Simulation summary

Crystal & Space group & Method & Reciprocal of the direction-averaged inverse hole effective mass [m_0] & E − E(P3m1 order, 17% unlike pairs) [meV atom⁻¹] \\
\hline
In4Se3S & P-6m2 & PBE+D3(BJ) & 0.131 & -0.068 \\